Computed values

Task: estimate the r2SCAN result for monoclinic Ti₄W(010) surface (No. 11) (d_slab = 6.9 Å).
Answer: average distance from each atom to its closest neighbor 2.621 Å, separation of the film's two opposite outermost atomic planes 4.982 Å and shortest nearest-neighbor distance 2.489 Å

Q: What does GAM give for hexagonal PbYbZn(101̄0) surface (No. 186) (d_slab = 16.3 Å)?
A: The electron work function is 3.99 eV.